1. clean GaN(0001)-(2×2) with Ga adatoms, neutral Be atom on Ga's site, 1.05 nm² slab cell: HSE06-D3(BJ)//r2SCAN+rVV10 (remark: r2SCAN+rVV10 missed its lab check; the polar slab has an unscreened field) segregation energy from the fifth atomic layer to an adatom's place (negative if favourable) 1.69 eV, segregation energy from the fifth atomic layer to the top atomic layer (a threefold site) (negative if favourable) -0.74 eV, relative energy of the impurity in the third vs. the fifth atomic layer (negative if the third is more stable) -0.18 eV